We ran r²SCAN on an O atom (bonded to 2 In and 2 Zn; 3.86 Å from the defect) at interstitial H (charge +1; as a hydroxyl; nearest metals Zn at 2.3 Å, Ga at 2.4 Å, Zn at 2.4 Å, In at 2.6 Å and Zn at 2.7 Å) in a-InGaZnO4 (cooling rate 3 K/ps) (remark: not checked against measurements; a learned potential made the glass; without the cell's charged background, about 0.2 eV higher per unit of positive charge; with the core hole its sign may differ) and found that its initial-state O 1s binding-energy shift (relative to its element's mean in the defect-free film) is -0.25 eV and its initial-state O 1s binding-energy shift (relative to the same atom without the defect) is 0.01 eV.